Simulation summary

1. Fe$_2$CoAu (space group Pmmm): LDA (remark: doubtful: it includes the strain energy of another functional's geometry) formation energy 0.19 eV atom⁻¹
2. CdSnSi$_2$O$_7$ (space group C2): r2SCAN (remark: doubtful: it includes the strain energy of another functional's geometry) formation energy -2.44 eV atom⁻¹
3. Mo$_3$SSe$_4$Te (space group Cm), freestanding sheet, 1 layer thick: PBE+D3(BJ) formation energy -0.55 eV atom⁻¹
4. CsRb$_3$Au$_7$Sn$_2$ (space group R3m): PET-OMat-S (machine-learned potential) formation energy -0.38 eV atom⁻¹